According to DFT-HSE06, the (11-20) surface of Co3B7O13Cl (R3c) (ending in half a plane of O over B (out of B2O2), O, half a plane of Co2O2, half a plane of B, half a plane of Co2O2, O, BO2 (out of B2O2), half a plane of O and 4 O, from the bulk band edges) has an EA of 2.5 eV. At the DFT-HSE06 level, a (101)-oriented surface of AlInCu₂Se₄ (I4̄, no. 82) (top layer Se, then In, Se and Al, from the bulk band edges) shows an EA of 4.3 eV. At the r2SCAN+rVV10 level, the (010) surface of SrLaGaS4 (P21/m) (ending in S over SrLaGaS2, from the bulk band edges) shows an EA of 4.1 eV. At the DFT-HSE06 level, a (021)-oriented surface of Ni₃Se₄O₁₀Cl₂ (C2/m, no. 12) (top layer O (out of SeO), then Se (out of SeO) and NiO₂Cl, from the bulk band edges) shows an EA of 2.7 eV. According to DFT-HSE06, a (100)-oriented surface of Sn₂IF₃ (Cmcm, no. 63) (top layer half a plane of Sn₂IF₃, then Sn₂IF₃, from the bulk band edges) has an EA of 2.6 eV. At the DFT-HSE06 level, a (101̄0)-oriented surface of Sn₂ZrBa₃O₉ (P3̄m1, no. 164) (top layer half a plane of O, then BaSnO, 2 O and BaZrO, from the bulk band edges) shows an EA of 2.7 eV. According to DFT-r2SCAN, a (001)-oriented surface of Mg₂B₂₄C (P4̄n2, no. 118) (top layer Mg, then 2 B, from the bulk band edges) has an EA of 2.6 eV. At the DFT-HSE06 level, a (111)-oriented surface of half-Heusler RhHfSb (top layer Hf, then Rh, from the bulk band edges) shows an EA of 2.5 eV. According to DFT-HSE06, a (001)-oriented surface of SrLiN (P4₂/mmc, no. 131) (top layer half a plane of LiN, then Sr, from the bulk band edges) has an EA of 0.8 eV. According to r2SCAN+U, a (311)-oriented surface of V₂TiO₄ (Fd3̄m, no. 227) (top layer 4 O, then Ti, 3 V, Ti, 4 O and V, from the bulk band edges) has an EA of 2.6 eV. At the DFT-r2SCAN level, the (01-12) surface of Mg3N2 (R-3c) (ending in Mg over N, from the bulk band edges) shows an EA of 2.6 eV. At the DFT-HSE06 level, a (110)-oriented surface of CdHgMg₂S₄ (I4̄2m, no. 121) (top layer Mg₂S₂, then HgCdS₂, from the bulk band edges) shows an EA of 4.0 eV. At the r2SCAN+U level, a (001)-oriented surface of Fe₄CaO₆ (Cmcm, no. 63) (top layer half a plane of O, then Fe, from the bulk band edges) shows an EA of 3.6 eV. At the DFT-HSE06 level, the (110) surface of CdGeAsP (I212121) (ending in As over CdGe, from the bulk band edges) shows an EA of 4.3 eV. At the r2SCAN+U level, a (111̄)-oriented surface of RbVF₄·2H₂O (C2/c, no. 15) (top layer Rb, then H, from the bulk band edges) shows an EA of 2.5 eV. At the DFT-r2SCAN level, the (110) surface of Hf7ZrO16 (P1) (ending in 4 O over 2 O and 2 Hf, from the bulk band edges) shows an EA of 1.6 eV.